First-principles data

antiperovskite Sc$_{3}$InN, -2% uniaxial strain along [111]
functional: PET-MAD-S 1.6 (machine-learned potential)
remark: without LO-TO splitting
highest zone-center phonon: 461 cm⁻¹

monoclinic La$_{2}$Y$_{2}$PSbBi$_{2}$ (P2/m, No. 10)
functional: HSE06
density of states within about 0.2 eV of the Fermi level: 0.086 states/eV per atom

TiTaNi2Al4 (Pmm2), -1% uniaxial strain along [001]
functional: HSE03+SOC
volume: 14.3 Å³ per atom

Ga5N4Sb (Cm)
functional: HSE06
volume: 13.9 Å³ per atom

orthorhombic In$_{2}$GaAl$_{2}$Sb$_{5}$ (Imm2, No. 44)
functional: r2SCAN+SOC
calculated band gap: 0.55 eV

SrY2F8 (C2/m)
functional: GGA-PBEsol
hole mass (harmonic mean over directions): 3.837 m_e
shear modulus (Hill average): 21.36 GPa
Young's modulus (Hill average): 59.24 GPa
Poisson's ratio (Hill average): 0.387
longitudinal speed of sound in a polycrystal: 4.897 km/s

MgV2Ga4 (I4/mmm)
functional: GGA-PBEsol
remark: without LO-TO splitting
highest zone-center phonon: 298 cm⁻¹

C14 ZrAl2 (P63/mmc)
functional: revTPSS
density of states within about 0.4 eV of the Fermi level: 0.376 states/eV per atom

rhombohedral Mg$_{2}$SeTe (R$\bar{3}$m, No. 166), +1% uniaxial strain along [1-100], other dimensions held
functional: r²SCAN
remark: without LO-TO splitting
highest zone-center phonon: 304 cm⁻¹

Ca2Pt3Si (R-3m)
functional: GGA-PBEsol
volume: 17.6 Å³ per atom

tetragonal TaGe (I4$_{1}$md, No. 109)
functional: HSE06
volume: 17.7 Å³ per atom

monoclinic Pb$_{2}$Si$_{3}$C$_{3}$ (Pm, No. 6)
functional: PET-OMat-S (machine-learned potential)
volume: 16.7 Å³ per atom

Ti6Mo3WAl2 (I4mm)
functional: r²SCAN
density: 7.017 g/cm³
mean distance to the nearest neighbour: 2.701 Å
lattice constant a: 4.569 Å
lattice constant c: 18.43 Å
mean distance from Mo to its 14 nearest neighbours: 2.923 Å
mean distance from W to its 14 nearest neighbours: 2.921 Å

tetragonal TaNb$_{2}$Mo$_{5}$ (I4/mmm, No. 139)
functional: rMS-RPBEl
volume: 16.3 Å³ per atom

Y3ZnAl2 (P4/mmm)
functional: PET-MAD-S 1.6 (machine-learned potential)
bulk modulus: 62 GPa

Ga₃AlBi₃As (Pm, no. 6)
functional: r²SCAN
volume: 29.6 Å³ per atom

rhombohedral Sr$_{2}$AgSb (R$\bar{3}$m, No. 166)
functional: r²SCAN
calculated band gap: 0.27 eV

Sr2ZnAsSb (P21/m)
functional: rev-vdW-DF2
calculated band gap: 0.33 eV

rhombohedral Sr$_{2}$IrGa (R3m, No. 160)
functional: GAM
calculated band gap: 0.00 eV

rhombohedral magnesium nitride (Mg$_{3}$N$_{2}$) (R$\bar{3}$c, No. 167), -1% uniaxial strain along [0001]
functional: GGA-PBEsol
volume: 11.9 Å³ per atom

cubic Zn$_{3}$Ge (Pm$\bar{3}$m, No. 221)
functional: r²SCAN
density of states within about 0.2 eV of the Fermi level: 0.320 states/eV per atom
Drude plasma energy (mean over directions): 10.50 eV
resistivity times mean free path, ρλ (mean over directions): 6.775 10⁻¹⁶ Ω m²

tetragonal CeMnGe (P4/nmm, No. 129)
functional: PET-OMat-S (machine-learned potential)
highest zone-centre vibration of the computed cell: 254.6 cm⁻¹

tetragonal strontium disulfide (SrS$_{2}$) (I4/mcm, No. 140)
functional: HSE06+BSE
binding energy of the lowest direct exciton: 0.464 eV
refractive index at 589 nm with excitons: 2.451

tetragonal HfRu$_{2}$Cd (P4/mmm, No. 123)
functional: PET-OMat-S (machine-learned potential)
volume: 16.7 Å³ per atom